First-principles data

formula & symmetry & system & method & remark & result & lab value \\
\hline
tetragonal hafnium tantalum niobium carbide (HfTaNbC$_{3}$) & I4mm & neutral O interstitial defect (O$_{i}$), 30-atom cell & PBEsol & - & density of states within about 0.4 eV of the Fermi energy 0.280 states/eV per atom & - \\
hexagonal SbTaS$_{2}$Se$_{2}$ & P$\bar{6}$m2 & - & PBE+D3(BJ) & - & K$_{0}$ 44 GPa & - \\
Si$_{2}$CO$_{2}$ & - & Ga dopant on a Si site (GaSi) in a sheet, 1 in 8 & PBEsol & - & thickness between the outermost atoms 4.091 Å; ⟨d⟩ from the doped site to its 4 NNs 1.922 Å; relative variation of the area per atom 0.235 % & - \\
monoclinic Ge$_{6}$Si & C2/m & P dopant on a Ge site (PGe) (site 4 of 6), 1 in 36 & r2SCAN & doubtful & substitution energy 0.60 eV & - \\
orthorhombic Pb$_{3}$S$_{2}$Se & Immm & (010) facet, 12.0 Å film & LDA & - & conduction band minimum below the vacuum level 3.70 eV & - \\
orthorhombic hafnium zirconium titanium nitride (HfZrTiN$_{3}$) & Imm2 & - & PET-MAD-S 1.6 (machine-learned potential) & without LO-TO splitting & ω$_{max}$(Γ) 549 cm^-1 & - \\
orthorhombic lead cadmium arsenide (Pb$_{2}$CdAs$_{2}$) & Cmc2$_{1}$ & - & PBE & - & m$_{h}$* (harmonic average over directions) 0.258 m_e; Voigt–Reuss–Hill shear modulus 12.81 GPa; Young's modulus (Voigt–Reuss–Hill average) 34.35 GPa; ν (Hill average) 0.341; polycrystalline P-wave velocity 2.599 km s⁻¹ & - \\
β-SbO$_{2}$ & C2/c & (110) facet, 7.9 Å film & PBEsol+D3(BJ) & - & work function Φ 6.33 eV & - \\
orthorhombic SnCs$_{2}$Br$_{3}$I$_{3}$ & Fmm2 & S dopant on an I site (SI) (site 2 of 2), 16.7% S & r2SCAN & - & calculated width of the largest electronic gap close to E$_{F}$ 2.140 eV; calculated electronic gap between occupied and empty levels 0.771 eV & undoped SnCs2Br3I3 (cubic, Fm-3m): band gap = 1.43 eV \\
ZrN & P63/mmc & - & MACE-MPA-0 (machine-learned potential) & - & Voigt–Reuss–Hill shear modulus 137.0 GPa; Young's modulus (Voigt–Reuss–Hill average) 342.1 GPa; elastic constant C$_{11}$ 428.7 GPa; elastic constant C$_{12}$ 112.2 GPa; elastic constant C$_{13}$ 121.4 GPa; elastic constant C$_{33}$ 474.0 GPa & ZrN (Fm-3m): shear modulus = 160 GPa; ZrN (cubic, Fm-3m): Young's modulus = 500 GPa \\
tetragonal RuRh$_{2}$Co$_{2}$ intermetallic & I4/mmm & (110) facet, 3.7 Å film & PBEsol & - & net magnetic moment μ 0.91 μB/atom & - \\
rhombohedral Pb$_{5}$S$_{4}$Se & R$\bar{3}$m & (11$\bar{2}$0) facet, 4.3 Å film & PBE & - & conduction band minimum below the vacuum level 3.07 eV & - \\
orthorhombic magnesium zinc oxide (Mg$_{2}$ZnO$_{3}$) & Immm & (010) facet, 8.6 Å film & PBE & - & avg. NN distance r$_{NN}$ 2.119 Å; slab thickness d between the centres of the outermost atoms 6.509 Å; shortest interatomic distance 2.089 Å & - \\
tetragonal cobalt zirconium silicide (Co$_{2}$ZrSi$_{2}$) & I4/mmm & (100) facet, 7.4 Å film & PBE & - & work function Φ 4.23 eV & - \\
hexagonal tungsten vanadium sulfide (W$_{3}$VS$_{8}$) & P$\bar{6}$m2 & - & LDA & - & density of states within about 0.4 eV of the Fermi energy 0.209 states/eV per atom; largest atomic spin magnetic moment 0.000 μB & - \\
trigonal W$_{4}$S$_{7}$Te & P3m1 & neutral S monovacancy (VS) (site 3 of 7), 36-atom cell, from the pure elements & PBE+D3(BJ) & - & formation energy E$_{f}$ 3.57 eV & - \\
monoclinic ruthenium gallium phosphide (Ru$_{2}$GaP) & P2$_{1}$ & (100) facet, 9.4 Å film & PET-MAD-S 1.6+D3(BJ) (machine-learned potential) & - & surface energy 2.64 J m⁻² & - \\
LiScTeSe & R3m & - & HSE06 & - & calculated bandgap energy 1.70 eV & - \\
monoclinic Cu$_{2}$NiSn intermetallic & P2$_{1}$/m & (010) facet, 4.3 Å film & PBEsol & - & avg. NN distance r$_{NN}$ 2.521 Å; slab thickness d between the centres of the outermost atoms 2.640 Å; shortest interatomic distance 2.445 Å & - \\
Na2PtO2 & Immm & neutral Na vacancy, under -1.2% of biaxial strain in the (001) plane, 35-atom cell & PBE & - & avg. 1NN radial relaxation around the defect (+ outward, − inward) 0.104 Å; maximum host-atom displacement Δr$_{max}$ 0.238 Å & - \\
monoclinic GeSiN$_{2}$O & P2$_{1}$ & - & PBE & - & calculated width of the largest electronic gap close to E$_{F}$ 3.841 eV; calculated electronic gap between occupied and empty levels 3.841 eV & - \\
orthorhombic hafnium palladium silicide (HfPdSi) & Pnma & - & HSE03 & - & calculated bandgap energy 0.00 eV & - \\
cubic LiAg$_{2}$Ga intermetallic & Fm$\bar{3}$m & (110) facet, 4.5 Å film & PBEsol & doubtful & density of states within about 0.2 eV of the Fermi energy 0.368 states/eV per atom & - \\
PdHg & - & (110) film, about 11 Å thick, with In for the outermost Hg & PBE & doubtful & density of states within about 0.2 eV of the Fermi energy 0.363 states/eV per atom & - \\